First-principles data

At the transition-state theory with Eckart tunneling on ωB97M-V//ωB97X-D3(BJ) level, the gas-phase oxidative-addition pathway from Ni(CO)3 + CH4 to NiH(CH3)(CO)3 (remark: this method missed its lab check on rates; a far lower saddle may exist; may be far slower at low pressure) shows a log₁₀ of the rate coefficient in cm³ molecule⁻¹ s⁻¹ at 100 °C in the high-pressure limit of -44.6, a log₁₀ of the rate coefficient in cm³ molecule⁻¹ s⁻¹ at 200 °C in the high-pressure limit of -37.9, a log₁₀ of the rate coefficient in cm³ molecule⁻¹ s⁻¹ at 300 °C in the high-pressure limit of -33.4 and a log₁₀ of the rate coefficient in cm³ molecule⁻¹ s⁻¹ at 400 °C in the high-pressure limit of -30.2.
At the transition-state theory with Eckart tunneling on ωB97M-V//ωB97X-D3(BJ) level, the ligand redistribution Al(C2H5)3(g) + AlH3(g) → AlH(C2H5)2(g) + AlH2(C2H5)(g) (remark: not checked against measurements; in ωB97M-V at 300 °C it's limited by collisions, so only an upper bound; overstated, as the saddle lies below the reactants; the pair may be trapped as a complex) shows a log₁₀ of the rate coefficient in cm³ molecule⁻¹ s⁻¹ at 100 °C in the high-pressure limit of -9.4, a log₁₀ of the rate coefficient in cm³ molecule⁻¹ s⁻¹ at 200 °C in the high-pressure limit of -9.3, a log₁₀ of the rate coefficient in cm³ molecule⁻¹ s⁻¹ at 300 °C in the high-pressure limit of -9.4 and a log₁₀ of the rate coefficient in cm³ molecule⁻¹ s⁻¹ at 400 °C in the high-pressure limit of -9.6.
At the transition-state theory with Eckart tunneling on ωB97M-V//ωB97X-D3(BJ) level, the gas-phase formation of Ni(SiH3)Cl and HCl from NiCl2 and SiH4 by silylation (remark: not checked against measurements) shows a log₁₀ of the rate coefficient in cm³ molecule⁻¹ s⁻¹ at 100 °C in the high-pressure limit of -27.4, a log₁₀ of the rate coefficient in cm³ molecule⁻¹ s⁻¹ at 200 °C in the high-pressure limit of -24.0, a log₁₀ of the rate coefficient in cm³ molecule⁻¹ s⁻¹ at 300 °C in the high-pressure limit of -21.7 and a log₁₀ of the rate coefficient in cm³ molecule⁻¹ s⁻¹ at 400 °C in the high-pressure limit of -20.1.
According to transition-state theory with Eckart tunneling on ωB97M-V//ωB97X-D3(BJ), the gas-phase oxidative-addition pathway from MoI4 + NH3 to MoH(NH2)I4 (remark: this method missed its lab check on rates; needs a change of spin, so may be far slower; may be far slower at low pressure) has a log10 of the HPL rate coefficient (cm³ molecule⁻¹ s⁻¹) on the singlet PES at 100 °C of -37.4, a log10 of the HPL rate coefficient (cm³ molecule⁻¹ s⁻¹) on the singlet PES at 200 °C of -32.4, a log10 of the HPL rate coefficient (cm³ molecule⁻¹ s⁻¹) on the singlet PES at 300 °C of -29.0 and a log10 of the HPL rate coefficient (cm³ molecule⁻¹ s⁻¹) on the singlet PES at 400 °C of -26.6.
According to transition-state theory with Eckart tunneling on r²SCAN-D4//ωB97X-D3(BJ), the gas-phase protolysis Ni(CH2CHCH2)Cp + HCOOH → Ni(CH2CHCH2)(HCOO) + CpH (remark: the same calculation in ωB97M-V missed its lab check on rates; part of the path wasn't followed, so the barrier may be higher) has a log₁₀ of the rate coefficient in cm³ molecule⁻¹ s⁻¹ at 100 °C in the high-pressure limit of -21.2, a log₁₀ of the rate coefficient in cm³ molecule⁻¹ s⁻¹ at 200 °C in the high-pressure limit of -19.8, a log₁₀ of the rate coefficient in cm³ molecule⁻¹ s⁻¹ at 300 °C in the high-pressure limit of -18.9 and a log₁₀ of the rate coefficient in cm³ molecule⁻¹ s⁻¹ at 400 °C in the high-pressure limit of -18.2.
According to transition-state theory with Eckart tunneling on PBE0-D3(BJ)//ωB97X-D3(BJ), the gas-phase silylation Nb((CH3)3CN)(N(CH3)2)3 + Si2H6 → Nb((CH3)3CN)(N(CH3)2)2(SiH3) + SiH3N(CH3)2 (remark: not checked against measurements) has a log₁₀ of the rate coefficient in cm³ molecule⁻¹ s⁻¹ at 100 °C in the high-pressure limit of -22.5, a log₁₀ of the rate coefficient in cm³ molecule⁻¹ s⁻¹ at 200 °C in the high-pressure limit of -21.1, a log₁₀ of the rate coefficient in cm³ molecule⁻¹ s⁻¹ at 300 °C in the high-pressure limit of -20.2 and a log₁₀ of the rate coefficient in cm³ molecule⁻¹ s⁻¹ at 400 °C in the high-pressure limit of -19.5.
At the transition-state theory with Eckart tunneling on r²SCAN-D4//ωB97X-D3(BJ) level, the bimolecular gas-phase abstraction step H + ReCl5 → ReCl4 + HCl (remark: not checked against measurements; strong spin-orbit coupling is left out) shows a log₁₀ of the rate coefficient in cm³ molecule⁻¹ s⁻¹ at 100 °C in the high-pressure limit of -10.4, a log₁₀ of the rate coefficient in cm³ molecule⁻¹ s⁻¹ at 200 °C in the high-pressure limit of -10.3, a log₁₀ of the rate coefficient in cm³ molecule⁻¹ s⁻¹ at 300 °C in the high-pressure limit of -10.2 and a log₁₀ of the rate coefficient in cm³ molecule⁻¹ s⁻¹ at 400 °C in the high-pressure limit of -10.2.
According to transition-state theory with Eckart tunneling on CCSD(T)//ωB97X-D3(BJ), the gas-phase addition of NH3 to MoO2I2 to form MoO(NH2)(OH)I2 (remark: not checked against measurements; may be far slower at low pressure; its basis overbinds saddles with such heavy atoms, so the barrier is probably too low) has a log₁₀ of the rate coefficient in cm³ molecule⁻¹ s⁻¹ at 100 °C in the high-pressure limit of -28.3, a log₁₀ of the rate coefficient in cm³ molecule⁻¹ s⁻¹ at 200 °C in the high-pressure limit of -25.3, a log₁₀ of the rate coefficient in cm³ molecule⁻¹ s⁻¹ at 300 °C in the high-pressure limit of -23.2 and a log₁₀ of the rate coefficient in cm³ molecule⁻¹ s⁻¹ at 400 °C in the high-pressure limit of -21.7.
According to transition-state theory with Eckart tunneling on PW6B95-D3(BJ)//ωB97X-D3(BJ), the gas-phase reaction HN(CH3)2 + cyclo[OSiH2OSiH2OSiH2OSiH2] → CH3N(CH3)SiH2OSiH2OSiH2OSiH2OH (second reactant: a molecular model of a siloxane ring of four Si; surface modeled: silica) (remark: not checked against measurements) has a log₁₀ of the rate coefficient in cm³ molecule⁻¹ s⁻¹ at 100 °C in the high-pressure limit of -28.1, a log₁₀ of the rate coefficient in cm³ molecule⁻¹ s⁻¹ at 200 °C in the high-pressure limit of -25.4, a log₁₀ of the rate coefficient in cm³ molecule⁻¹ s⁻¹ at 300 °C in the high-pressure limit of -23.6 and a log₁₀ of the rate coefficient in cm³ molecule⁻¹ s⁻¹ at 400 °C in the high-pressure limit of -22.2.
At the transition-state theory with Eckart tunneling on ωB97M-V//ωB97X-D3(BJ) level, the protonolysis reaction TiF4 + (CH3)3CNH2 → Ti((CH3)3CNH)F3 + HF in the gas phase (remark: this method missed its lab check on rates) shows a log₁₀ of the rate coefficient in cm³ molecule⁻¹ s⁻¹ at 100 °C in the high-pressure limit of -23.6, a log₁₀ of the rate coefficient in cm³ molecule⁻¹ s⁻¹ at 200 °C in the high-pressure limit of -21.7, a log₁₀ of the rate coefficient in cm³ molecule⁻¹ s⁻¹ at 300 °C in the high-pressure limit of -20.4 and a log₁₀ of the rate coefficient in cm³ molecule⁻¹ s⁻¹ at 400 °C in the high-pressure limit of -19.5.
At the transition-state theory with Eckart tunneling on CCSD(T)//ωB97X-D3(BJ) level, the gas-phase ligand exchange SiF4 + SiH3N(CH3)2 → SiF3N(CH3)2 + SiH3F (remark: not checked against measurements) shows a log₁₀ of the rate coefficient in cm³ molecule⁻¹ s⁻¹ at 100 °C in the high-pressure limit of -22.4, a log₁₀ of the rate coefficient in cm³ molecule⁻¹ s⁻¹ at 200 °C in the high-pressure limit of -20.9, a log₁₀ of the rate coefficient in cm³ molecule⁻¹ s⁻¹ at 300 °C in the high-pressure limit of -19.9 and a log₁₀ of the rate coefficient in cm³ molecule⁻¹ s⁻¹ at 400 °C in the high-pressure limit of -19.1.
According to transition-state theory with Eckart tunneling on PBE0-D3(BJ)//ωB97X-D3(BJ), the ligand redistribution Ta(CH3)3Cl2(g) + SiH2Cl2(g) → Ta(CH3)2Cl3(g) + SiH2ClCH3(g) (remark: not checked against measurements) has a log₁₀ of the rate coefficient in cm³ molecule⁻¹ s⁻¹ at 100 °C in the high-pressure limit of -34.6, a log₁₀ of the rate coefficient in cm³ molecule⁻¹ s⁻¹ at 200 °C in the high-pressure limit of -30.6, a log₁₀ of the rate coefficient in cm³ molecule⁻¹ s⁻¹ at 300 °C in the high-pressure limit of -27.9 and a log₁₀ of the rate coefficient in cm³ molecule⁻¹ s⁻¹ at 400 °C in the high-pressure limit of -25.9.
At the transition-state theory with Eckart tunneling on r²SCAN-D4//ωB97X-D3(BJ) level, the gas-phase protolysis Pt(CH3)3Cp + CH3OH → Pt(CH3O)(CH3)2Cp + CH4 (remark: the same calculation in ωB97M-V missed its lab check on rates) shows a log₁₀ of the rate coefficient in cm³ molecule⁻¹ s⁻¹ at 100 °C in the high-pressure limit of -35.5, a log₁₀ of the rate coefficient in cm³ molecule⁻¹ s⁻¹ at 200 °C in the high-pressure limit of -31.3, a log₁₀ of the rate coefficient in cm³ molecule⁻¹ s⁻¹ at 300 °C in the high-pressure limit of -28.4 and a log₁₀ of the rate coefficient in cm³ molecule⁻¹ s⁻¹ at 400 °C in the high-pressure limit of -26.3.
According to transition-state theory with Eckart tunneling on PW6B95-D3(BJ)//ωB97X-D3(BJ), the gas-phase conversion of Pt(CH2CHCH2)2 to Pt(CH2CHCH2)(CH3O) via protonolysis by CH3OH with release of CH3CHCH2 (remark: the same calculation in ωB97M-V missed its lab check on rates) has a log₁₀ of the rate coefficient in cm³ molecule⁻¹ s⁻¹ at 100 °C in the high-pressure limit of -23.6, a log₁₀ of the rate coefficient in cm³ molecule⁻¹ s⁻¹ at 200 °C in the high-pressure limit of -21.6, a log₁₀ of the rate coefficient in cm³ molecule⁻¹ s⁻¹ at 300 °C in the high-pressure limit of -20.3 and a log₁₀ of the rate coefficient in cm³ molecule⁻¹ s⁻¹ at 400 °C in the high-pressure limit of -19.3.
According to transition-state theory with Eckart tunneling on PBE0-D3(BJ)//ωB97X-D3(BJ), the gas-phase reaction MoOF4 + Si(OH)(OSiH3)3 → MoO(OSi(OSiH3)3)F3 + HF (second reactant: a molecular model of a lone silanol; surface modeled: silica) (remark: not checked against measurements) has a log₁₀ of the rate coefficient in cm³ molecule⁻¹ s⁻¹ at 100 °C in the high-pressure limit of -17.7, a log₁₀ of the rate coefficient in cm³ molecule⁻¹ s⁻¹ at 200 °C in the high-pressure limit of -17.4, a log₁₀ of the rate coefficient in cm³ molecule⁻¹ s⁻¹ at 300 °C in the high-pressure limit of -17.3 and a log₁₀ of the rate coefficient in cm³ molecule⁻¹ s⁻¹ at 400 °C in the high-pressure limit of -17.1.
According to transition-state theory with Eckart tunneling on PW6B95-D3(BJ)//ωB97X-D3(BJ), the formation of GeCl and SiH3Cl from GeCl2 and SiH3 via gas-phase abstraction (remark: overstated, as the saddle lies below the reactants) has a log₁₀ of the rate coefficient in cm³ molecule⁻¹ s⁻¹ at 100 °C in the high-pressure limit of -9.4, a log₁₀ of the rate coefficient in cm³ molecule⁻¹ s⁻¹ at 200 °C in the high-pressure limit of -9.4, a log₁₀ of the rate coefficient in cm³ molecule⁻¹ s⁻¹ at 300 °C in the high-pressure limit of -9.8 and a log₁₀ of the rate coefficient in cm³ molecule⁻¹ s⁻¹ at 400 °C in the high-pressure limit of -10.2.